Calculations on MgZnSeTe (space group R3m) with DFT (PBEsol) yield an elastic constant C13 of 29.98 GPa, an elastic constant C33 of 79.10 GPa, an elastic constant C44 of 14.31 GPa, a Hill-averaged Poisson ratio of 0.333, a longitudinal sound speed in the polycrystalline material of 4.003 km/s and a v_t (polycrystal) of 2.005 km/s.
With AM05, we obtain for MgNi2Al (space group P4/mmm) an elastic constant C13 of 107.8 GPa, an elastic constant C33 of 139.4 GPa, an elastic constant C44 of 100.5 GPa, a Hill-averaged Poisson ratio of 0.301, a longitudinal sound speed in the polycrystalline material of 5.972 km/s and a v_t (polycrystal) of 3.189 km/s.
Calculations on InGa6P7 (space group R3m) with DFT (PBEsol) yield an elastic constant C13 of 40.06 GPa, an elastic constant C33 of 168.2 GPa, an elastic constant C44 of 42.75 GPa, a Hill-averaged Poisson ratio of 0.251, a calculated Vickers hardness (empirical relation) of 7.334 GPa and a longitudinal sound speed in the polycrystalline material of 5.847 km/s.
With DFT-LDA, we obtain for CaTlSeCl (space group R3m) an elastic constant C13 of 19.08 GPa, an elastic constant C33 of 38.47 GPa, an elastic constant C44 of 12.28 GPa and a Hill-averaged Poisson ratio of 0.294.
Calculations on SbAlSe3 (space group R3m) with rVV10 yield an elastic constant C13 of 20.46 GPa, an elastic constant C33 of 46.73 GPa, an elastic constant C44 of 10.78 GPa and a Hill-averaged Poisson ratio of 0.350.
With DFT (PBEsol), we obtain for In2Ga5P7 (space group R3m) an elastic constant C13 of 40.08 GPa, an elastic constant C33 of 160.9 GPa, an elastic constant C44 of 39.33 GPa, a Hill-averaged Poisson ratio of 0.259, a calculated Vickers hardness (empirical relation) of 6.745 GPa and a longitudinal sound speed in the polycrystalline material of 5.606 km/s.
With rVV10, we obtain for LuBiO2I2 (space group P4mm) an elastic constant C13 of 16.76 GPa, an elastic constant C33 of 36.04 GPa, an elastic constant C44 of 11.97 GPa and a Hill-averaged Poisson ratio of 0.260.
With DFT-LDA, we obtain for AgCuAl2Te4 (space group I-42m) an elastic constant C13 of 49.62 GPa, an elastic constant C33 of 78.29 GPa, an elastic constant C44 of 29.87 GPa, a Hill-averaged Poisson ratio of 0.334, a longitudinal sound speed in the polycrystalline material of 3.998 km/s and a v_t (polycrystal) of 1.997 km/s.
Calculations on Y2SbTe (space group R-3m) with DFT (PBEsol) yield an elastic constant C13 of 51.45 GPa, an elastic constant C33 of 92.08 GPa, an elastic constant C44 of 57.10 GPa, a Drude ħω_p (rms average over x, y and z) of 4.587 eV, an ab-plane unscreened plasma frequency of 4.650 eV and a Drude plasma energy ħω_p along the c axis of 4.457 eV.
Calculations on NaScS2 (space group R3m) with DFT (PBEsol) yield an elastic constant C13 of 23.96 GPa, an elastic constant C33 of 101.6 GPa, an elastic constant C44 of 17.37 GPa, a Hill-averaged Poisson ratio of 0.275, a longitudinal sound speed in the polycrystalline material of 5.855 km/s and a v_t (polycrystal) of 3.263 km/s.
Calculations on RbLi2VO4 (space group I-42m) with DFT (PBEsol) yield an elastic constant C13 of 29.57 GPa, an elastic constant C33 of 81.12 GPa, an elastic constant C44 of 18.26 GPa, a Hill-averaged Poisson ratio of 0.314, a longitudinal sound speed in the polycrystalline material of 5.033 km/s and a v_t (polycrystal) of 2.619 km/s.
With DFT (PBEsol), we obtain for NiAs-type RhBi an elastic constant C13 of 96.71 GPa, an elastic constant C33 of 222.7 GPa, an elastic constant C44 of 65.92 GPa, a Hill-averaged Poisson ratio of 0.338, a longitudinal sound speed in the polycrystalline material of 3.954 km/s and a v_t (polycrystal) of 1.956 km/s.
Calculations on TaPt2Ag (space group I4/mmm) with DFT (PBEsol) yield an elastic constant C13 of 203.3 GPa, an elastic constant C33 of 384.7 GPa, an elastic constant C44 of 124.0 GPa, a Drude ħω_p (rms average over x, y and z) of 3.143 eV, an ab-plane unscreened plasma frequency of 3.106 eV and a Drude plasma energy ħω_p along the c axis of 3.217 eV.
With HSE06 hybrid DFT, we obtain for NaIBr2 (space group P63/mmc) an elastic constant C13 of 10.92 GPa, an elastic constant C33 of 49.63 GPa, an elastic constant C44 of 0.47 GPa and a Hill-averaged Poisson ratio of 0.403.
Calculations on InGa2Al3P6 (space group P-4m2) with DFT (PBEsol) yield an elastic constant C13 of 62.14 GPa, an elastic constant C33 of 123.0 GPa, an elastic constant C44 of 57.31 GPa, a Hill-averaged Poisson ratio of 0.270, a calculated Vickers hardness (empirical relation) of 6.768 GPa and a longitudinal sound speed in the polycrystalline material of 6.454 km/s.
With DFT (PBEsol), we obtain for CsZn2BO3Cl2 (space group R32) an elastic constant C13 of 21.49 GPa, an elastic constant C33 of 30.93 GPa, an elastic constant C44 of 7.35 GPa, a Hill-averaged Poisson ratio of 0.328, a longitudinal sound speed in the polycrystalline material of 4.095 km/s and a v_t (polycrystal) of 2.073 km/s.
Calculations on NaLaBi2O6 (space group R3) with DFT (PBEsol) yield an elastic constant C13 of 66.50 GPa, an elastic constant C33 of 100.3 GPa, an elastic constant C44 of 43.81 GPa, a Hill-averaged Poisson ratio of 0.314, a longitudinal sound speed in the polycrystalline material of 4.505 km/s and a v_t (polycrystal) of 2.346 km/s.
With DFT (PBEsol), we obtain for ordered Ba0.8Ca0.2Se (space group I4/mmm) an elastic constant C13 of 14.29 GPa, an elastic constant C33 of 96.02 GPa, an elastic constant C44 of 16.29 GPa, a Hill-averaged Poisson ratio of 0.260, a longitudinal sound speed in the polycrystalline material of 3.862 km/s and a v_t (polycrystal) of 2.200 km/s.
Calculations on NaRhS2 (space group P-3m1) with DFT (PBEsol) yield an elastic constant C13 of 41.78 GPa, an elastic constant C33 of 96.79 GPa, an elastic constant C44 of 28.61 GPa, a Hill-averaged Poisson ratio of 0.283, a longitudinal sound speed in the polycrystalline material of 5.244 km/s and a v_t (polycrystal) of 2.883 km/s.
With HSE06 hybrid DFT, we obtain for ordered K3Au2Br0.5Cl0.5 (space group I4/mmm) an elastic constant C13 of 7.68 GPa, an elastic constant C33 of 32.78 GPa, an elastic constant C44 of 6.34 GPa, a Hill-averaged Poisson ratio of 0.268, a longitudinal sound speed in the polycrystalline material of 2.311 km/s and a v_t (polycrystal) of 1.301 km/s.
With DFT (PBEsol), we obtain for ordered Mg0.2Zn0.8S0.6Te0.4 (space group I-4m2) an elastic constant C13 of 49.61 GPa, an elastic constant C33 of 81.57 GPa, an elastic constant C44 of 22.18 GPa, a Hill-averaged Poisson ratio of 0.340, a longitudinal sound speed in the polycrystalline material of 4.439 km/s and a v_t (polycrystal) of 2.188 km/s.
Calculations on Ta2Ti (space group I4/mmm) with DFT (PBEsol) yield an elastic constant C13 of 147.2 GPa, an elastic constant C33 of 217.2 GPa, an elastic constant C44 of 41.41 GPa, a Hill-averaged Poisson ratio of 0.385, a longitudinal sound speed in the polycrystalline material of 4.114 km/s and a v_t (polycrystal) of 1.782 km/s.
With DFT (PBEsol), we obtain for NaAg2AlCl6 (space group R3) an elastic constant C13 of 23.83 GPa, an elastic constant C33 of 40.33 GPa, an elastic constant C44 of 9.98 GPa, a Hill-averaged Poisson ratio of 0.368, a longitudinal sound speed in the polycrystalline material of 3.615 km/s and a v_t (polycrystal) of 1.649 km/s.
With DFT (PBEsol), we obtain for CaMgAu2 (space group P4/mmm) an elastic constant C13 of 58.26 GPa, an elastic constant C33 of 113.7 GPa, an elastic constant C44 of 34.35 GPa, a Drude ħω_p (rms average over x, y and z) of 7.037 eV, an ab-plane unscreened plasma frequency of 7.014 eV and a Drude plasma energy ħω_p along the c axis of 7.083 eV.
With DFT (PBEsol), we obtain for Ba4BiTe2I (space group I4/mmm) an elastic constant C13 of 7.27 GPa, an elastic constant C33 of 63.06 GPa, an elastic constant C44 of 9.09 GPa, a Hill-averaged Poisson ratio of 0.265, a longitudinal sound speed in the polycrystalline material of 2.966 km/s and a v_t (polycrystal) of 1.676 km/s.
With DFT (PBEsol), we obtain for CaZnBr2 (space group R-3m) an elastic constant C13 of 2.88 GPa, an elastic constant C33 of 8.10 GPa, an elastic constant C44 of 1.78 GPa, a longitudinal sound speed in the polycrystalline material of 2.029 km/s, a v_t (polycrystal) of 1.152 km/s and a Debye characteristic temperature from elastic data of 117.3 K.
Calculations on YSbO2S (space group P3m1) with DFT (PBEsol) yield an elastic constant C13 of 79.77 GPa, an elastic constant C33 of 195.6 GPa, an elastic constant C44 of 68.01 GPa, a Hill-averaged Poisson ratio of 0.295, a longitudinal sound speed in the polycrystalline material of 5.761 km/s and a v_t (polycrystal) of 3.106 km/s.
With DFT (PBEsol), we obtain for ordered Mg0.5Hg0.25Zn0.25Se (space group P3m1) an elastic constant C13 of 36.45 GPa, an elastic constant C33 of 86.40 GPa, an elastic constant C44 of 13.72 GPa, a Hill-averaged Poisson ratio of 0.356, a longitudinal sound speed in the polycrystalline material of 3.800 km/s and a v_t (polycrystal) of 1.796 km/s.
With DFT (PBEsol), we obtain for K2CdSnBr6 (space group R3) an elastic constant C13 of 19.42 GPa, an elastic constant C33 of 24.55 GPa, an elastic constant C44 of 8.23 GPa, a Hill-averaged Poisson ratio of 0.372, a longitudinal sound speed in the polycrystalline material of 2.897 km/s and a v_t (polycrystal) of 1.309 km/s.
With HSE06 hybrid DFT, we obtain for ordered Hf0.75Zr0.25 (space group P-6m2) an elastic constant C13 of 61.81 GPa, an elastic constant C33 of 196.5 GPa, an elastic constant C44 of 68.11 GPa, a Hill-averaged Poisson ratio of 0.245, a longitudinal sound speed in the polycrystalline material of 4.142 km/s and a v_t (polycrystal) of 2.409 km/s.
Calculations on Pt2NiAl (space group P4/mmm) with DFT (PBEsol) yield an elastic constant C13 of 191.8 GPa, an elastic constant C33 of 303.0 GPa, an elastic constant C44 of 122.2 GPa, a Hill-averaged Poisson ratio of 0.314, a longitudinal sound speed in the polycrystalline material of 5.003 km/s and a v_t (polycrystal) of 2.605 km/s.
With HSE06 hybrid DFT, we obtain for MnAu5 (space group P-62m) an elastic constant C13 of 96.12 GPa, an elastic constant C33 of 203.2 GPa, an elastic constant C44 of 21.43 GPa, a largest atomic spin magnetic moment of 4.616 μ_B, a Hill-averaged Poisson ratio of 0.396 and a longitudinal sound speed in the polycrystalline material of 3.240 km/s.